{"formula": "gaseous Co(SiCl3)(CO)", "case": "name: carbonyl(trichlorosilyl)cobalt", "xc": "binary-encounter-Bethe (BEB) theory on G0W0 levels//ωB97X-D3(BJ)", "remark": "not checked against measurements", "ionization rate constant Kiz for Maxwellian electrons at Te = 2 eV [m³/s]": 6e-16, "ionization rate constant Kiz for Maxwellian electrons at Te = 3 eV [m³/s]": 4.8e-15, "ionization rate constant Kiz for Maxwellian electrons at Te = 5 eV [m³/s]": 3e-14, "ionization rate constant Kiz for Maxwellian electrons at Te = 10 eV [m³/s]": 1.5e-13}
{"formula": "diamond (carbon)", "case": "native C interstitial (C_i), q = +1, D2 (pseudo-D2d) symmetry", "xc": "HSE06 at r2SCAN's lattice", "d_min(C–C) at the defect [angstrom]": 1.280}
{"formula": "O diffusion along the coincidence interface of Ir(111) with bcc Ta(110)", "case": "matched at 6:5 surface cells, rotated by 19.5°, Ta strained by 0.8% and -1.3%", "xc": "DFT (PBEsol)", "remark": "the same calculation in r2SCAN missed its lab check; an idealized interface; the defect probably lies lower away from the interface", "oxygen interstitial migration energy in the [-101] direction [eV]": 0.07, "oxygen interstitial migration energy in the [1-21] direction [eV]": 3.75}
{"formula": "clean β-Ga2O3(010) surface", "case": "F atom (bonded to C; F-C 1.33 Å; one of 3 alike) of intact adsorbed hexafluoroacetylacetone (enol), areal coverage of 0.73 per square nanometer", "xc": "r2SCAN ΔSCF on r2SCAN+rVV10 geometries", "remark": "its lab check passed, but had no case like this; the surface is metastable, as it has a lower form; at best metastable, as a reacted form is lower; a bond of the surface opens", "F 1s binding energy (referenced to the vacuum level of the adsorbate-free surface, calibrated to one measured line) [eV]": 693.78}
{"formula": "H3O⁺-assisted B–O bond scission by aqueous H3PO4 in the B(OH)2–OSi(OH)3 cluster model of borosilicate glass", "case": "3 more waters included explicitly, 1 mol dm⁻³ etchant with its components already associated, proceeds associatively", "xc": "ωB97M-V/C-PCM//B3LYP-D4", "remark": "this method missed its lab check", "G_rel of the reactant complex (RC) at 25 °C, with the infinitely separated reactants set to zero [kJ mol⁻¹]": 19.7, "G_rel of the 1st TS (forming B–O bond, 25 °C, zero at separated reactants) [kJ mol⁻¹]": 57.3, "G(first intermediate, adduct) − G(separated reactants) at 25 °C [kJ mol⁻¹]": 57.4, "ΔG(separated reactants → adduct Int2) at 25 °C [kJ mol⁻¹]": 73.4, "Gibbs free energy of the product complex relative to the separated reactants at 25 °C [kJ mol⁻¹]": 47.6}
{"formula": "reactant complex (RC) for the ligand-exchange reaction TiHBr3 + AlH3 → TiH2Br2 + AlH2Br in the gas phase", "case": "spin-zero state", "xc": "ωB97X-D3(BJ)", "d(Ti–Br) for the bond broken by the reaction [angstrom]": 2.33, "Mayer bond order of the Ti–Br bond broken in the reaction": 1.21, "d(Al–H) for the bond broken by the reaction [angstrom]": 1.66, "Mayer bond order of the Al–H bond broken in the reaction": 0.58, "Ti-H internuclear distance for the bond formed in going from reactants to products [angstrom]": 1.91, "Ti-H Mayer bond order (bond formed by the reaction)": 0.38}
{"formula": "otherwise uncovered (110) surface of GaSb", "case": "reaction H2(g) + Cl* → H* + HCl(g) (exchange with a surface group; the molecule's H atom bonds to the surface group's Cl atom, and the rest of the molecule stays on the surface) at a surface Ga atom, H* on an Sb next to the site, 1.58 nm² cell", "xc": "rev-vdW-DF2//r2SCAN+rVV10", "remark": "not checked against measurements", "pre-reaction adsorption energy, negative when bound [eV]": -0.07, "reaction energy from separated reactants to separated products [eV]": 1.14, "energy of the adsorbed products relative to the separated reactants, before desorption [eV]": 0.71, "energy of desorption of the gaseous product [eV]": 0.44}
{"formula": "the aqueous equilibrium [TaO(C2H4NO2)(OH)3]⁻ + C2H5NO2 ⇌ [TaO(C2H4NO2)2(OH)2]⁻ + H2O", "case": "ligand, in any protonation state: glycinate", "xc": "PBE0-D3(BJ)/SMD//B3LYP-D4 with 12 explicit outer waters", "remark": "not checked against measurements, and ωB97M-V/SMD's mean absolute error on binding constants is 2.5 log units", "common logarithm of the reaction equilibrium constant at 25 °C": -0.9}